First-principles data

According to r2SCAN+rVV10, polar orthorhombic (Pca21) ZrO2 with Ga on 6.25% of the cation sites and compensating vacancies on 1.56% of the O sites ((001) film at -3% biaxial strain, one quasi-random Zr30Ga2O63 cell, uniform polarization reversal with the polar and spacer layers swapping roles) has a volume per cation site (at the transition state) of 32.39 Å³ and a theoretical band gap (at the transition state) of 3.9 eV. At the r2SCAN+rVV10 level, one triplet O2 molecule in amorphous Y2O3 network (at one cell's bottleneck, in a ring of 4 Y and 4 O atoms, centred 1.74 Å from the nearest atom of the undisturbed glass, closest contact O to O 2.08 Å, at the transition state) (remark: a learned potential made the glass; the search can miss sites where the gas takes an electron or reacts; for the intact gas, which may also react with the glass; the gas is partly an ion, which semilocal DFT favours; some of the gas's spin passes to the glass; the barrier is only a lower bound for its path) shows a harmonic wavenumber of the guest with the glass held still (highest mode) of 990 cm-1, a harmonic wavenumber of the guest with the glass held still (2nd highest mode) of 410 cm-1, a harmonic wavenumber of the guest with the glass held still (3rd highest mode) of 360 cm-1, a harmonic wavenumber of the guest with the glass held still (4th highest mode) of 280 cm-1 and a harmonic wavenumber of the guest with the glass held still (5th highest mode) of 220 cm-1. At the r2SCAN-D4/SMD//B3LYP-D4 with no outer waters level, the aqueous conversion of [Ce(C2O4)3(H2O)2]³⁻ (distorted dodecahedral, doublet, ligand bound by 6 carboxyl O) to [Ce(C2O4)3(H2O)3]³⁻ (capped square antiprismatic, doublet, ligand bound by 6 carboxyl O) (balanced by liquid water; ligand, in any protonation state: oxalate) (remark: not checked against measurements; Ce's f orbital was held fixed, which can move it by several kJ/mol) shows a standard Gibbs energy change at 25 °C of 12.6 kJ/mol. At the r2SCAN meta-GGA level, F diffusion along the coincidence interface of Rh(111) with N-terminated TiN(111) (matched at 16:13 surface cells, rotated by 13.9°, TiN strained by -0.4% and -0.4%) (remark: this method missed its lab check; an idealized interface) shows an energy of the substitutional F above the most stable state of F there of 0.07 eV and an energy of the pair of substitutional F and a vacancy on Rh sites above the most stable state of F there of 0.00 eV. At the r2SCAN meta-GGA level, a Sc(Ta) center in Ta2N (ditantalum nitride) (space group P-31m) (rich limits set by the pure elements or spontaneous vacancies, ignoring other compounds) (remark: not checked against measurements) shows a solution energy (Ta-rich, Sc from bulk Sc) of -0.90 eV and a solution energy (N-rich, Sc from bulk Sc) of -2.44 eV. According to RPBE, Zr at the coincidence interface of Mo(110) with TiN(001) (one solute atom per 0.84 nm², matched at 12:10 surface cells, rotated by 26.2°, TiN strained by -1.9% and -4.1%) (remark: the same calculation in r2SCAN missed its lab check; an idealized interface, with no sites tried inside the TiN; the fracture surfaces are metastable) has a Rice-Wang change in the work of separation per solute atom (negative if embrittling) (solute on the Mo fracture surface) of -0.32 eV. At the r2SCAN+rVV10 level, the band of the antisymmetric Mo-O stretch of O bonded to Mo and Si (mixed with the Si-O stretch of O bonded to Mo and Si; one mode per cell) at the reacting site after the step O-H* + O-MoO2Cl* → (O)2MoO2* + HCl (earlier: MoO2Cl2 binds at O-H and loses Cl as HCl) on Si(100)-2×1 saturated with one OH and one H per dimer (OH groups aligned on one side of the row) (1.2 nm² cell) (remark: not checked against measurements; the product may have lower forms) shows an infrared intensity (per cell, field normal to the surface) of 0.2 km/mol. According to r2SCAN+rVV10, non-polar orthorhombic (Pbcn) ZrO2 with N on 3.12% of the anion sites and Cl on 3.12% of the anion sites (stress-free, Zr32O60N2Cl2 cell) has a volume per cation site of 37.38 Å³.